DFT results

We ran hybrid DFT (HSE06) on the (110) surface of Ag2Cr2SnS6 in C2/m (10.3 Å film) and found that its VBM depth below vacuum is 6.3 eV.
When the (010) surface of Ga4N2PAs in Cm (5.3 Å film) is calculated with DFT (PBEsol), the VBM depth below vacuum is 5.3 eV.
We ran DFT (r2SCAN) on a (110) surface slab of Ga2NP (thickness ≈ 9 Å, indices referred to the ordered cell, As substituted for the outermost P) and found that its VBM depth below vacuum is 5.5 eV.
When the orthorhombic cobalt(II) tellurite (001) surface in No. 62 (t_film = 10.5 Å) is calculated with hybrid DFT (HSE06) (remark: not the ground state), the VBM depth below vacuum is 6.5 eV.
When the tetragonal ScAgTe2 (001) surface in No. 113 (t_film = 9.1 Å) is calculated with DFT (PBEsol), the VBM depth below vacuum is 5.3 eV.
We ran optPBE-vdW on the monoclinic Na2TlAs (010) surface in No. 11 (t_film = 11.3 Å) and found that its VBM depth below vacuum is 3.6 eV.
When O replacing F (site 2 of 6) in a sheet of ZnBi2F12 (8.33% O substitution) is calculated with HISS, the VBM depth below vacuum is 12.4 eV.
We ran SCAN on the orthorhombic RbO4Br (100) surface in No. 62 (t_film = 14.1 Å) and found that its VBM depth below vacuum is 7.2 eV.
When the tetragonal Li2AcBS4 (100) surface in No. 121 (t_film = 6.3 Å) is calculated with hybrid DFT (HSE06), the VBM depth below vacuum is 6.6 eV.
We ran hybrid DFT (HSE06) on the monoclinic barium metatitanate (001) surface in No. 15 (t_film = 8.9 Å) and found that its VBM depth below vacuum is 6.5 eV.
When the (010) surface of MgY2Te4 in C2/m (4.3 Å film) is calculated with DFT (r2SCAN), the VBM depth below vacuum is 6.1 eV.
When the trigonal MgCdZnSe3 (11-20) surface in No. 156 (t_film = 6.2 Å) is calculated with DFT (PBEsol), the VBM depth below vacuum is 5.7 eV.
We ran rev-vdW-DF2 on an ultrathin sheet of alpha-anhydrous magnesium chloride (2 ML) and found that its VBM depth below vacuum is 8.3 eV.
We ran WC on the β-TaNO (100) surface (t_film = 9.8 Å) and found that its VBM depth below vacuum is 6.6 eV.
We ran vdW-DF-cx on the (11-20) surface of Cd4ZnS4Te in R3m (4.1 Å film) and found that its VBM depth below vacuum is 5.9 eV.
When a sheet of Ga8Te3Se5 in Cm (1 layer) is calculated with rVV10 (remark: doubtful), the VBM depth below vacuum is 5.7 eV.
When the orthorhombic RbC (010) surface in No. 62 (t_film = 9.4 Å) is calculated with HISS+SOC, the VBM depth below vacuum is 4.1 eV.
When an ultrathin sheet of rhombohedral LaFAt2 in No. 160 (1L) is calculated with r²SCAN+D3(BJ), the VBM depth below vacuum is 6.0 eV.
When an ultrathin sheet of monoclinic ordered PtS1.5Se0.5 in No. 10 (2 ML) is calculated with optB88-vdW, the VBM depth below vacuum is 5.7 eV.
We ran DFT (PBEsol) on the tetragonal strontium trisulfide (100) surface in No. 113 (t_film = 13.3 Å) and found that its VBM depth below vacuum is 5.3 eV.
When a sheet of Hf2SnSe6 in P-31m (4 layers) is calculated with r²SCAN+D3(BJ), the VBM depth below vacuum is 6.1 eV.
When a (11-20) surface slab of ScTlGeCl6 (thickness ≈ 10 Å, indices referred to the ordered cell, F substituted for the outermost Cl) is calculated with vdW-DF3-opt2, the VBM depth below vacuum is 6.6 eV.
When the rhombohedral GeHfO3 (11-20) surface in No. 160 (t_film = 11.5 Å) is calculated with EV93, the VBM depth below vacuum is 5.3 eV.
When a sheet of SnGeSe2 in P21/c (1 layer) is calculated with HISS, the VBM depth below vacuum is 5.1 eV.
We ran DFT (r2SCAN) on the (010) surface of SrHOI in Pnma (8.4 Å film) and found that its VBM depth below vacuum is 5.5 eV.
When the (001) surface of KAs in P212121 (17.3 Å film) is calculated with WC, the VBM depth below vacuum is 1.5 eV.
We ran DFT (r2SCAN) on the (110) surface of In2TeS in Pmn21 (12.5 Å film) and found that its VBM depth below vacuum is 5.4 eV.
We ran DFT (PBEsol) on a sheet of Sn3S4Se2 (remark: doubtful) and found that its VBM depth below vacuum is 6.3 eV.
When an ultrathin sheet of rhombohedral CaS2O6 in No. 146 (1L) is calculated with r²SCAN+D3(BJ), the VBM depth below vacuum is 8.6 eV.
When the orthorhombic YNbN2O (010) surface in No. 26 (t_film = 18.5 Å) is calculated with hybrid DFT (HSE06), the VBM depth below vacuum is 5.8 eV.
We ran DFT (PBEsol) on the tetragonal CsAgCl2 (100) surface (t_film = 12.4 Å) and found that its VBM depth below vacuum is 5.2 eV.
We ran DFT (PBEsol) on the tetragonal TlHF2 (100) surface in No. 140 (t_film = 11.7 Å) and found that its VBM depth below vacuum is 6.9 eV.